formula	space group	functional	result
PrNi2Si2	#139	DFT-r2SCAN	unscreened plasma energy of the conduction electrons 4.90 eV; smallest eigenvalue of the unscreened plasma frequency tensor 4.51 eV; lowest plasmon energy 16.07 eV; plasmonic figure of merit −ε′/ε″ at 633 nm 0.00; solar absorptance of an opaque sample 45 %; visible transmittance T_vis at a film thickness of 10 nm 45 %
Li6OsO6	#148	DFT-r2SCAN	cohesion energy calculated with SO coupling 4.52 eV atom⁻¹